DFT results

## AlGa3O6 [No. 146], +3% (0001) biaxial strain, out-of-plane dimension fixed
GFN1-xTB (tight binding) results
energy relative to the unstrained cell: 19.38 meV/atom
mean in-plane stress, positive in tension: 9.353 GPa